Computed values

With LDA, we obtain for InGaTe2 in I4/mcm (at 4 GPa, started as I4/mcm) a H − H(I222) of -50.34 meV atom⁻¹.